DFT results

We ran SCAN+rVV10 on Ca2CdSeO6 in R-3 and found that its volume is 12.0 Å^3/atom.